Computed values

cubic CdTe (#216), Al on Cd's site at the Cd core of the Frank partial of interstitial type, Burgers vector 1/3⟨111⟩, line along ⟨110⟩, fault plane (111), lowest core structure found, one defect per 18.5 Å of line by r2SCAN => shortest interatomic distance from Al in the bulk crystal (charge state +1) 2.66 Å, Löwdin atomic charge on Al in the bulk (q = +1) 0.26 e
GaP (F-43m) with C on 3.12% of the P sites (7.7×10²⁰ cm⁻³), periodic array of neutral dopants, at the undoped r2SCAN lattice by r2SCAN (remark: the same calculation in HSE06 missed its lab check) => SOC-induced change in optical effective mass (undoped host, rigid bands, same hole concentration) 5 %
substitutional F on the O site in amorphous Ga-Zn-O (Ga:Zn = 1:1), at an O site originally bonded to Ga at 1.80 Å, Zn at 1.85 Å, Zn at 1.96 Å by HSE06 (remark: a learned potential made the glass; not checked against measurements; one site in one model; includes a lasting rearrangement of the glass) => Fermi level, counted upwards from the conduction band minimum, at which the ion takes two electrons and parts into a neutral O vacancy and a distant ion (charge +1) -0.28 eV
wurtzite GaN (P63mc), Fe on Ga's site next to interstitial Be, charge +1, spin 2, about Cs symmetry by PBEsol on HSE06 geometries => spin population summed over all Be atoms 0.00 electrons, spin population summed over all Fe atoms 3.35 electrons, spin population summed over all Ga atoms 0.12 electrons, spin population summed over all N atoms 0.54 electrons